Simulation summary

- rhombohedral Bi₂Se₃(0001) deposited on orthorhombic Y₃TaO₇(110): r²SCAN+rVV10 work of interfacial separation 0.603 J m-2, minimum interfacial distance 2.07 angstrom, interface dipole (ID) 0.521 eV
- cubic TaIr₃(110) deposited on bcc W(110): r²SCAN+rVV10 work of interfacial separation 5.91 J m-2, minimum interfacial distance 2.51 angstrom, work function difference (TaIr₃ minus W) -0.415 eV
- P6/mmm YGa2(0001) on Fddd TiSi2(010), fit 4: r²SCAN+rVV10 work of interfacial separation 2.59 J m-2, minimum interfacial distance 2.79 angstrom, work function difference (YGa₂ minus TiSi₂) -0.714 eV
- cubic BeSe(110) deposited on tetragonal CuInSe₂(101): r²SCAN+rVV10 work of interfacial separation 0.268 J m-2, minimum interfacial distance 2.28 angstrom, interface dipole (ID) 0.0592 eV
- Cmcm Zr3AlN(001) on I4/m Nb5Te4(100): r²SCAN+rVV10 work of interfacial separation 1.23 J m-2, minimum interfacial distance 2.62 angstrom, work function difference (Zr₃AlN minus Nb₅Te₄) -0.0436 eV
- trigonal CdAs₂O₆(101̄0) deposited on 4H-CdBr₂(0001) [4H polytype]: r²SCAN+rVV10 work of interfacial separation 0.227 J m-2, minimum interfacial distance 3.24 angstrom, interface dipole (ID) 0.166 eV
- SiC(110) [F4̄3m] deposited on monoclinic La₂Si₂O₇(011): r²SCAN+rVV10 work of interfacial separation 1.29 J m-2, minimum interfacial distance 1.66 angstrom, interface dipole (ID) 4.14 eV
- tetragonal Sn(100) deposited on fcc Al(110), lattice match 2: r²SCAN+rVV10 work of interfacial separation 1.26 J m-2, minimum interfacial distance 2.71 angstrom, work function difference (Sn minus Al) 0.00152 eV
- tetragonal BiOCl(001) deposited on cubic Ge(100): r²SCAN+rVV10 work of interfacial separation 0.408 J m-2, minimum interfacial distance 2.72 angstrom, interface dipole (ID) -0.0213 eV
- orthorhombic Ni₂Ge(101) deposited on tetragonal MnF₂(110): r²SCAN+rVV10 (remark: this method failed a lab check: work of separation) work of interfacial separation 0.651 J m-2
- fcc Rh(110) deposited on zircon-type HfSiO₄(101): r²SCAN+rVV10 (remark: this method failed a lab check: work of separation) work of interfacial separation 1.87 J m-2
- bcc Li(110) deposited on orthorhombic FeAl₃Si₂(100), lattice match 3: r²SCAN+rVV10 work of interfacial separation 1.89 J m-2, minimum interfacial distance 2.49 angstrom, work function difference (Li minus FeAl₃Si₂) -1.26 eV
- cubic CdTe(110) deposited on rock-salt MgO(100), lattice match 2: r²SCAN+rVV10 work of interfacial separation 0.233 J m-2, minimum interfacial distance 3.22 angstrom, interface dipole (ID) 0.250 eV
- Pb(001)/V-terminated V₂AlC(0001): r²SCAN+rVV10 work of separation (WoS) 2.59 J m-2, metal–substrate work of adhesion Wa (not exceeding 2σ_metal) 0.933 J m-2, wetting angle 0 degrees, metal–substrate distance 2.35 angstrom
- R3m GeTe(11-20) on P21/c Sr2B2O5(001): r²SCAN+rVV10 work of interfacial separation 0.543 J m-2, minimum interfacial distance 2.03 angstrom, interface dipole (ID) 2.44 eV
- cubic SrMg(100) deposited on wurtz-stannite Cu₂CdSiS₄(010): r²SCAN+rVV10 (remark: this method failed a lab check: work of separation) work of interfacial separation 1.03 J m-2